Calculated properties

Task: estimate the DFT (PBE) result for Ge2ZrTiO6 (Amm2).
Answer: volume per atom 13.7 Å^3/atom